According to DFT-r2SCAN, Sc2FeAl (P4/mmm) (remark: elastically unstable) has a D<sub>calc</sub> of 3.96 g/cc. At the DFT-r2SCAN level, orthorhombic calcium cerium phosphide (CaCe<sub>3</sub>P<sub>4</sub>) (Cmmm, no. 65) shows an interband contribution to ε<sub>2</sub> at 0.5 eV of 2.9, an interband contribution to ε<sub>2</sub> at 0.75 eV of 2.6, an interband contribution to ε<sub>2</sub> at 1 eV of 6.2, an interband contribution to ε<sub>2</sub> at 1.25 eV of 8.0, an interband contribution to ε<sub>2</sub> at 1.5 eV of 8.3 and an interband contribution to ε<sub>2</sub> at 2 eV of 13.